Computed values

At the LAK on r²SCAN geometries level, an O atom (neighbours Ga at 1.83 Å (which has 4 O), Ga at 1.88 Å (3 O), In at 2.09 Å (5 O); 3.16 Å from the defect) at an O vacancy (charge +1; the missing O was bonded to 2 Ga and 2 Zn; nearest metals Ga at 1.7 Å, Zn at 2.1 Å, Zn at 2.3 Å, Ga at 2.6 Å and Zn at 3.5 Å) in amorphous InGaZnO4 of low density (5.24 g/cm³) (remark: not checked against measurements; a learned potential made the glass; the structure isn't a minimum in HSE06; this form is never the stable one in HSE06) shows a ¹⁷O a_iso of -38.9 MHz, a ¹⁷O hyperfine principal value (smallest in magnitude) of -30.7 MHz, an intermediate-magnitude principal component of the oxygen-17 hyperfine interaction of -30.7 MHz and a ¹⁷O hyperfine coupling A_zz (largest-magnitude principal value) of -55.3 MHz.